Computed values

compound; symmetry; functional; remark; compression modulus [GPa]; lab value
ScYSi; #139; PBEsol; -; 77; -
BaO (barium monoxide); #216; LDA; -; 59; BaO (Fm-3m): bulk modulus = 74.06 GPa (298 K, isothermal)
Rh5W; #189; MACE-MPA-0 (machine-learned potential); -; 293; -
Pt5Pd4; #139; EAM (force field); -; 270; -
Mn2FeCo; I4/mmm; MEAM (force field); -; 170; -
AlZrSc2Si; #123; PBEsol; -; 76; -
GaRh3; #221; PET-OMat-S (machine-learned potential); -; 208; -
Au6Rh2Ti; #71; PET-OMat-S (machine-learned potential); -; 149; -
Fe2SrNAs; #63; r2SCAN; -; 140; -
Ga3PAsSb; #36; PBEsol; -; 66; -
ZnMgGeSiO6; #9; MACE-MPA-0+D3(BJ) (machine-learned potential); -; 69; -
BaSrFe4Se8; P4/m; SevenNet-0 (machine-learned potential); not the ground state; 17; -
IrTi2WO8; #35; PBEsol; -; 250; -
La6InPbGe; P-6; PET-OMAD-S (machine-learned potential); -; 41; -
Al3AgAsPTe2; #24; PET-OMat-S (machine-learned potential); -; 55; -
TaTi3V6Cu2; R3m; PET-OMAD-S (machine-learned potential); -; 154; -
Pb2Na2KCl8; #2; PET-MAD-S 1.6 (machine-learned potential); -; 10; -
In3Ir2TiZr2; #38; MACE-MPA-0 (machine-learned potential); -; 127; -
PdRuSc2; #123; PET-MAD-S 1.6 (machine-learned potential); -; 111; -
Al2AgAu2La; #164; PET-OMAD-S (machine-learned potential); -; 92; -
PbSnLa4O10; #10; MACE-MPA-0 (machine-learned potential); -; 132; -
Co3Ni4Cu; P4mm; r2SCAN; -; 208; -
W2Ta6Nb; #71; MACE-MPA-0 (machine-learned potential); -; 232; -
Y7LuC3N; R3m; PET-MAD-S 1.6 (machine-learned potential); -; 54; -
Ni3RhSi2; #26; SevenNet-l3i5 (machine-learned potential); -; 191; -
SnCo2Zr2; #65; PBEsol; -; 132; -
Sr4Te3; #166; PBEsol; -; 27; -
AlPd5Ag; #1; EAM (force field); -; 157; -
Ni2Pd5; #139; SevenNet-0 (machine-learned potential); -; 178; -
ZnHg2Se3; P1; PET-OMat-S+D3(BJ) (machine-learned potential); -; 43; -
In3MgSr; #22; PET-OMat-S (machine-learned potential); -; 35; -
Rh4Os; #12; r2SCAN; -; 307; -